{"compound": "NaLiSiH6", "space_group": "F-43m", "method": "HSE06@PBE", "theoretical band gap [eV]": 2.64}
{"compound": "YSbI6", "space_group": "R3", "system": "two-dimensional structure, 2-layer stack", "method": "r2SCAN+D3(BJ)", "E_vac − E_VBM [eV]": 6.42}
{"compound": "ε-Au3In(100)", "system": "film 7.1 angstroms in thickness", "method": "PBEsol", "γ_surf [J/m^2]": 0.86}
{"compound": "Hf7ZrC8", "space_group": "P4/mmm", "system": "neutral interstitial nitrogen atom, pure-element reservoirs, 32-atom supercell", "method": "revPBE", "remark": "doubtful: it includes the strain energy of another functional's geometry", "defect formation energy [eV]": 3.44}
{"compound": "Ta3Ge5Si", "space_group": "C2", "system": "(001) surface, 6.7 Å film", "method": "PBEsol", "mean nearest-neighbour (NN) spacing [Å]": 2.648, "distance between the top and bottom atomic planes of the slab [Å]": 4.787, "shortest interatomic contact [Å]": 2.538}
{"compound": "BN", "space_group": "P-6m2", "system": "two-dimensional structure, 1-layer", "method": "LDA", "E_vac − E_VBM [eV]": 6.18}
{"compound": "Ru4GeSi3", "space_group": "R3", "system": "germanium-site aluminum, sublattice concentration 1/4", "method": "r2SCAN", "substitutional energy [eV]": -0.90}
{"compound": "YCu2Er", "space_group": "Fm-3m", "system": "copper-site gold, sublattice concentration 1/16", "method": "SevenNet-0 (machine-learned potential)", "substitutional energy [eV]": -1.19}